Calculated properties

According to r2SCAN+rVV10, a gain peak (mostly the umbrella of CH3 bonded to Al) in the infrared difference spectrum (after less before, reacting groups only, field normal to the surface, 20 cm-1 line width) of the step AlMe2* → AlMe* + Me* (earlier: AlMe3 monomer dissociates at its bond to Me) on clean a-InGaZnO4 (simulation cell of 1.2 nm²) (remark: such values missed their lab check in r2SCAN+rVV10; one small patch, and a learned potential made the glass; the product may have lower forms) has a harmonic frequency of 1200 cm^-1.
At the r2SCAN+rVV10 level, the band of the bend of OH bonded to Si (mixed with the Si-O stretch of OH bonded to Si; the higher in wavenumber of 2 such; one mode per cell) at the reacting site after the step In-O-H* + HfCl4 → In-O-HfCl3* + HCl (earlier: InMe3 binds at O-H and loses Me as CH4, then H2O replaces the grafted group's Me with OH, releasing CH4 (twice)) on α-cristobalite SiO2(101) surface with 4.9 single silanol groups per nm² (simulation cell of 1.6 nm²) (remark: such values missed their lab check in r2SCAN+rVV10; the product may have lower forms) shows a harmonic frequency of 1049 cm^-1.
At the HSE06 at r2SCAN's lattice level, the (Ga_As–N_As) defect complex in zinc-blende GaAs (charge -1, Cs symmetry, local vibrational mode: the 2nd highest of 3) (remark: the cell may be too small) shows a vibrational wavenumber in the harmonic approximation using a cell with 64 sites and a single k point of 458 cm^-1.
At the HSE06 at r2SCAN's lattice level, the (V_Ca–H_i) defect complex in fluorite CaF2 (charge -1, C2v symmetry, local vibrational mode: the highest of 4, a bend or wag of H across its bonds to F and F) shows a vibrational wavenumber in the harmonic approximation using a cell with 72 sites and a single k point of 1443 cm^-1.
According to GGA-PBEsol, the band of the bend of SiH bonded to three Si (2 modes per cell) at the reacting site before the step Si-H* + SiPh(OMe)3 → Si-SiPh(OMe)2* + MeOH on H-terminated Si(100)-(2×1) (one H per dimer atom) (simulation cell of 1.2 nm²) has an intensity-weighted centroid of the harmonic frequencies of 583 cm^-1.
At the HSE06 at r2SCAN's lattice level, the (Si_In–V_In) defect complex in cubic InP (F-43m, no. 216) (charge -1, C1 symmetry, local vibrational mode: the 2nd highest of 7) shows a vibrational wavenumber in the harmonic approximation using a cell with 64 sites and a single k point of 408 cm^-1.
At the GGA-PBEsol level, the band of the skeletal bend at N bonded to two C and Ge (mixed with the skeletal bend at Ge bonded to three Ge and N; the higher in wavenumber of 2 such; one mode per cell) at the reacting site after the step Ge-H* + Hf(NEtMe)4 → Ge-NEtMe* + HfH(NEtMe)3 on H-terminated Ge(100)-(2×1) (one H per dimer atom) (simulation cell of 1.3 nm²) (remark: the product may have lower forms) shows a harmonic frequency of 349 cm^-1.
According to HSE06 at r2SCAN's lattice, N on O's site next to a vacancy of O in HfSiO4 (I41/amd) (charge +3, C1 symmetry, local vibrational mode: the highest of 2, an asymmetric O-N-Si stretch, in a phonon gap) (remark: its lab check passed, but had no case like this) has a harmonic vibrational frequency of 830 cm^-1.
At the HSE06 at r2SCAN's lattice level, Si on In's site next to interstitial H in CuAu-I ordered InGaAs2 (P-4m2) (In and Ga in alternate (001) planes (the real alloy is mostly random), charge 0, Cs symmetry, local vibrational mode: the highest of 5, mainly a stretch of Si-H) shows a vibrational wavenumber in the harmonic approximation using a cell with 64 sites and a single k point of 1928 cm^-1.
At the RPBE at r2SCAN's lattice level, the (V_S–H_i) defect complex in sphalerite (ZnS) (charge +1, C2v symmetry, local vibrational mode: the 2nd highest of 3, a bend or wag of H across its bonds to Zn and Zn) shows a vibrational wavenumber in the harmonic approximation using a cell with 64 sites and a single k point of 805 cm^-1.
According to HSE06 at r2SCAN's lattice, the (N_O–Sr_Hf) defect complex in ZrHfO4 (Pc, no. 7) (polar orthorhombic phase, Hf and Zr in alternate (001) planes, charge +2, at a 3-fold site of O, C1 symmetry, local vibrational mode: the highest of 2) (remark: its lab check passed, but had no case like this) has a harmonic vibrational frequency of 1221 cm^-1.
According to r2SCAN+rVV10, the band of the skeletal bend at C bonded to O and Ru (mixed with the symmetric Ru-C stretch of C bonded to O and Ru; skeletal bend at Ru bonded to three Al and six C; the highest in wavenumber of 3 such; 2 modes per cell) at the reacting site after the step Ru(dmbd)(CO)3 → Ru(dmbd)(CO)2* + CO* (dmbd = 2,3-dimethylbutadiene) on bare Al(111) (1.1 nm² cell) (remark: such values missed their lab check in r2SCAN+rVV10; the product may have lower forms) has an intensity-weighted centroid of the harmonic frequencies of 530 cm^-1 and a harmonic frequency with H replaced by D of 525 cm^-1.
At the r2SCAN+rVV10 level, the band of the twist of BH2 bonded to B and N (one mode per cell) at the reacting site after the step N-H* + B2H6 → N-B2H5* + H2 on β-Si3N4(0001) with 6.0 NH2 and 6.0 NH per nm² (1.5 nm² cell) (remark: such values missed their lab check in r2SCAN+rVV10; the product may have lower forms) shows a harmonic frequency of 922 cm^-1.
According to r2SCAN+rVV10, the band of the scissor of NH2 bonded to two Ir (2 modes per cell) at the reacting site after the step N2H4 → NH2* + NH2* (N2H4 dissociates at its N-N bond) on clean Ir(111) (simulation cell of 1.0 nm²) (remark: such values missed their lab check in r2SCAN+rVV10; the product may have lower forms) has an intensity-weighted centroid of the harmonic frequencies of 1531 cm^-1 and a harmonic frequency with H replaced by D of 1129 cm^-1.
According to GGA-PBEsol, the band of the antisymmetric Hf-O stretch of O bonded to two Hf (mixed with the antisymmetric Hf-O stretch of OH bonded to two Hf; one mode per cell) at the reacting site after the step O-H* + O-HfCl3* → (O)2HfCl2* + HCl (earlier: HfCl4 binds at O-H and loses Cl as HCl) on OH-terminated amorphous HfO2 (6.7 OH nm⁻²) (simulation cell of 1.2 nm²) (remark: such values missed their lab check in r2SCAN+rVV10; one small patch, and a learned potential made the glass; the product may have lower forms) has a harmonic frequency of 638 cm^-1.
According to r²SCAN, the (Sn_Ga–F_i) defect complex in wurtzite GaN (P63mc, no. 186) (charge +1, C1 symmetry, local vibrational mode: the 2nd highest of 3, in a phonon gap) (remark: its lab check passed, but had no case like this) has a harmonic vibrational frequency of 473 cm^-1 and a ν̃_harm (¹⁴N → ¹⁵N at an N 2.17 Å from the defect F) of 470 cm^-1.
According to HSE06 at r2SCAN's lattice, the (N_O–N_O) defect complex in hexagonal La2O3 (charge +2, at a 6-fold site of O and a 4-fold site of O, Cs symmetry, local vibrational mode: the only one, mainly a stretch of N-N) (remark: its lab check passed, but had no case like this) has a harmonic vibrational frequency of 1553 cm^-1.
According to rev-vdW-DF2, the band of the torsion of CH3 bonded to three Ru (one mode per cell) at the reacting site before the step Me* → CH2* + H* (earlier: Me is adsorbed alone) on clean Ru(0001) (simulation cell of 1.0 nm²) (remark: such values missed their lab check in r2SCAN+rVV10) has a harmonic frequency of 469 cm^-1.
According to PBEsol at r2SCAN's lattice, the (S_O–V_Zn) defect complex in wurtzite ZnO (P63mc, no. 186) (charge -2, Cs symmetry, local vibrational mode: the highest of 4 found about its light atoms, in a phonon gap) (remark: its lab check passed, but had no case like this) has a harmonic vibrational frequency of 339 cm^-1.
At the PBEsol at r2SCAN's lattice level, the (Al_Zn–H_i) defect complex in zinc-blende ZnSe (F-43m, no. 216) (charge 0, C3v symmetry, local vibrational mode: the 2nd highest of 3, a bend or wag of H across its bond to Al, 2-fold degenerate) shows a vibrational wavenumber in the harmonic approximation using a cell with 64 sites and a single k point of 766 cm^-1.
At the RPBE at r2SCAN's lattice level, N_i in cubic diamond (C) (charge 0, C2v symmetry, local vibrational mode: the 2nd highest of 2) shows a harmonic vibrational frequency of 1460 cm^-1.
At the HSE06 at r2SCAN's lattice level, the (B_Al–V_N) defect complex in wurtzite AlN (P63mc, no. 186) (charge +2, Cs symmetry, local vibrational mode: the 2nd highest of 2) shows a harmonic vibrational frequency of 980 cm^-1.
According to RPBE, N on S's site next to a vacancy of S in 2H-WS2 (P63/mmc) (2H polytype, at the measured lattice, charge -1, C1 symmetry, local vibrational mode: the highest of 4, mainly a stretch of W-N) has a harmonic vibrational frequency of 597 cm^-1.
According to r2SCAN+rVV10, the band of the C-O stretch of CO bonded to Ru (the higher in wavenumber of 2 such; one mode per cell) at the reacting site after the step Ru(dmbd)(CO)3 → Ru(dmbd)(CO)2* + CO (dmbd = 2,3-dimethylbutadiene) on OH-terminated α-Al2O3(0001) with 15.3 bridging OH nm⁻² (simulation cell of 1.4 nm²) (remark: such values missed their lab check in r2SCAN+rVV10; the product may have lower forms) has a harmonic frequency of 2034 cm^-1 and a harmonic frequency with H replaced by D of 2033 cm^-1.
At the GGA-PBEsol level, the band of the bend of OH bonded to two Zr (the 4th highest in wavenumber of 4 such; one mode per cell) at the reacting site after the step O-H* + MoO2Cl2 → O-MoO2Cl* + HCl on hydroxylated m-ZrO2(001) with 7.5 bridging OH/nm² (simulation cell of 1.1 nm²) (remark: such values missed their lab check in r2SCAN+rVV10; the product may have lower forms; less sure, as it couples to atoms that were held) shows a harmonic frequency of 675 cm^-1.
At the rev-vdW-DF2 level, the band of the rock of CH3 bonded to C (mixed with the C-C stretch of CH3 bonded to C; wag of CH2 bonded to C and three Mo; the 3rd highest in wavenumber of 5 such; one mode per cell) at the reacting site after the step ZnEt2 → ZnEt* + Et* on clean Mo(110) (simulation cell of 1.1 nm²) (remark: such values missed their lab check in r2SCAN+rVV10; the product may have lower forms) shows a harmonic frequency of 1018 cm^-1.
At the r²SCAN level, the (C_Si–O_C) defect complex in 4H-SiC (4H polytype, charge +1, Cs symmetry, local vibrational mode: the 3rd highest of 3, mostly of atoms other than the defect's C and O, in a phonon gap) (remark: its lab check passed, but had no case like this) shows a harmonic vibrational frequency of 702 cm^-1.
According to GGA-PBEsol, the band of the in-plane vibration of H bonded to three Rh (the higher in wavenumber of 2 such; one mode per cell) at the reacting site before the step OMe* + H* → MeOH (earlier: MeOH dissociates at a bond to H) on bare Rh(111) (1.0 nm² cell) (remark: such values missed their lab check in r2SCAN+rVV10) has a harmonic frequency of 864 cm^-1.